Rb2OsO2F4 (space group C2/m) by r2SCAN -> minimum distance from Rb to its nearest neighbors 2.946 angstrom, distance from rubidium to the furthest atom in its first coordination sphere 3.273 angstrom
Cd2SrRb2S4 (space group C2/m) by r2SCAN -> minimum distance from Rb to its nearest neighbors 3.469 angstrom, distance from rubidium to the furthest atom in its first coordination sphere 4.267 angstrom